First-principles data

Formula, System, Functional, F 2p share of the extra electron's orbital in the relaxed anion [%], Cl 3p share of the extra electron's orbital in the relaxed anion [%], Cl 3s share of the extra electron's orbital in the relaxed anion [%], Root-mean-square radius of the extra electron's orbital in the relaxed anion [Å]
gaseous ClF5, name: chlorine pentafluoride, ωB97M-V//ωB97X-D3(BJ), 62, 29, 7, 1.6